Computed values

SrPt2O4 [I41/a] / r2SCAN / elastic constant (C11) 122 GPa / elastic constant (C12) 97.9 GPa / elastic constant (C13) 80.2 GPa / elastic constant (C33) 270 GPa / elastic constant (C44) 62.2 GPa / elastic constant (C66) 60.2 GPa
Cr3NaRb4Br12 [Im-3m] / HSE06 / computed band gap 0.00 eV
Mn4ZrP2 [P42/mnm] / r2SCAN / unscreened plasma energy of free electrons 2.09 eV / least unscreened plasma energy over polarisations 1.95 eV / lowest plasmon 20.40 eV / sunlight absorbed by an opaque piece 45 % / daylight through a 10 nm film 21 % / width of hyperbolic range 0.00 eV
RaBF4Cl [Pmn21] / r2SCAN / electron density of states mass 0.46 m_e / effective density of conduction states at 300 K 7.9e+18 per cm³ / distance to the next conduction band 0.88 eV / hole mass 2.4 m_e / hole density of states mass 7.9 m_e / effective density of valence states at 300 K 5.5e+20 per cm³
Sn3Rh4P [Pm] / r2SCAN / mean interband ε2 from 800 to 2500 nm 20
copper germanate [P21/c] / r²SCAN shifted to the HSE06 gap / refractive index at 589 nm (along b) 2.01 / refractive index at 589 nm (at 34° from a) 2.05 / refractive index at 589 nm (at 37° from c) 2.17
MoTi2 [C2/m] / r2SCAN (remark: metallic, and in good metals electrons carry most of the heat) / bulk over shear modulus 2.62 / longitudinal sound speed 5.91 km/s / transverse sound speed 2.98 km/s / mean sound speed 3.34 km/s / Debye temperature 392 K / minimum lattice thermal conductivity 1.0 W/(m K)
Sn2CaSrBr8 [P2/m] / r²SCAN+rVV10 / electron density of states mass 1.6 m_e / effective density of conduction states at 300 K 5.1e+19 per cm³ / distance to the next conduction band 0.44 eV / hole mass 1.4 m_e / hole density of states mass 2.4 m_e / effective density of valence states at 300 K 9.4e+19 per cm³
alpha-zirconium nitride iodide [Pmmn] / r²SCAN+rVV10 / elastic constant (C11) 160 GPa / elastic constant (C12) 47.0 GPa / elastic constant (C13) 12.6 GPa / elastic constant (C22) 141 GPa / elastic constant (C23) 13.4 GPa / elastic constant (C33) 34.3 GPa
Zn2InRuO6 [C2/c] / r2SCAN / mean spins with what they induce (Ru) 2.85 μB
SnTi2Hf3 [Cmmm] / r2SCAN / plasma frequency 1.54 eV / rms Fermi velocity 1.87 ×10⁵ m/s / resistivity times mean free path 44.1 ×10⁻¹⁶ Ω m² / lowest plasma frequency 1.27 eV / highest plasma frequency 1.66 eV / resistivity times mean free path along best axis 36.9 ×10⁻¹⁶ Ω m²
La4C2Br5 [Immm] / r²SCAN+rVV10 / unscreened plasma energy of free electrons 1.77 eV / least unscreened plasma energy over polarisations 0.26 eV / lowest plasmon 1.05 eV / interband onset 0.49 eV / width of clear window above plasmon 0.40 eV / sunlight absorbed by an opaque piece 73 %
dizirconium carbide [Pnma] / r2SCAN / permittivity at 633 nm (ε1) 2.9 / permittivity at 633 nm (ε2) 11
NpSrLi2Br8 [P-1] / r²SCAN+rVV10 / electron density of states mass 9.7 m_e / effective density of conduction states at 300 K 7.5e+20 per cm³ / distance to the next conduction band of its spin 0.01 eV / distance to the conduction bottom of the other spin 0.62 eV / hole mass 11 m_e / hole density of states mass 5.8 m_e
MoNb4Si3 [I4/mcm] / r2SCAN / volume 15.6 Å³/atom
Zn6PdMg [C2/m] / r2SCAN / electrons per atom (filled shells, Pd 4d) 9.6 / band centre from the Fermi level (filled shells, Pd 4d) -3.49 eV / electrons per atom (filled shells, Zn 3d) 10 / band centre from the Fermi level (filled shells, Zn 3d) -7.82 eV